DFT results

At the r2SCAN level, CdPbS₂ (space group P4/mmm) (at 2 GPa) shows a density of states within about 0.2 eV of the Fermi energy of 0.101 states/eV per atom. At the PBEsol level, Co₄NiRh (space group P3m1) (at 6 GPa) shows a density of states within about 0.2 eV of the Fermi energy of 1.267 states/eV per atom, a spin polarization near EF of -41.43 % and a maximum local spin moment of 1.666 μ_B. According to r2SCAN, AgAl₂Ni (space group R3m) (-1.5% biaxial strain in the (0001) plane) has a density of states within about 0.2 eV of the Fermi energy of 0.427 states/eV per atom and a mean Fermi velocity ⟨vF⟩ of 5.676 10⁵ m/s. At the PBE level, C₂SiTa (space group R3m) (-1.6% uniaxial strain along [1-100]) shows a density of states within about 0.2 eV of the Fermi energy of 0.399 states/eV per atom, a mean Fermi velocity ⟨vF⟩ of 3.565 10⁵ m/s, a strain energy per atom of 3.614 meV atom⁻¹ and a uniaxial normal stress (compression negative) of -5.361 GPa.